Computed values

NaLaTi2O6 in Cmmm by DFT-r2SCAN -> formation energy -3.34 eV per atom
Ta$_{4}$In$_{4}$LaBa$_{7}$O$_{24}$ in P$\bar{4}$2m, #111 by DFT-r2SCAN -> formation energy -2.94 eV per atom
Gd$_{2}$GeO$_{5}$ in P2$_{1}$/c, #14 by DFT-r2SCAN -> formation energy -3.09 eV per atom
ThNd$_{6}$Se$_{8}$ in Fm$\bar{3}$m, #225 by DFT-r2SCAN -> formation energy -2.09 eV per atom
Hf$_{3}$RbN$_{4}$ in R$\bar{3}$m, #166 by DFT-r2SCAN -> formation energy -1.62 eV per atom
Cs2AuH2 in Cmce by r²SCAN+rVV10 -> formation energy -0.25 eV per atom
LaBa$_{4}$AsS$_{4}$ in I4/m, #87 by HSE06+D3 -> formation energy -2.26 eV per atom
HfIBr2 in Pmmn by r²SCAN+rVV10 -> formation energy -1.32 eV per atom